Computed values

* Ti2TaIr [P42/mmc]: PBEsol formation energy per atom -0.57 eV/atom
* C3H6N6O5 [P21/c], pressurized to 6 GPa: HSE06+D3(BJ) computed direct band gap 3.029 eV, hole effective mass mh* harmonically averaged over directions 4.022 m₀